{"compound": "BaAgGaSn2", "space_group": "I-4m2", "method": "HSE06", "D(E) averaged from about 0.2 eV below to about 0.2 eV above E_F [states/eV per atom]": 0.259}
{"compound": "trigonal Ti2HfS5Se", "space_group": "P3m1", "method": "r2SCAN+D3(BJ)", "D(E) averaged from about 0.2 eV below to about 0.2 eV above E_F [states/eV per atom]": 0.099}
{"compound": "ZrTaW2Si2", "space_group": "Fmm2", "method": "OFR2", "D(E) averaged from about 0.2 eV below to about 0.2 eV above E_F [states/eV per atom]": 0.749}
{"compound": "tetragonal PtFeSrP2", "space_group": "I-4m2", "method": "LDA (VWN)", "D(E) averaged from about 0.2 eV below to about 0.2 eV above E_F [states/eV per atom]": 0.675}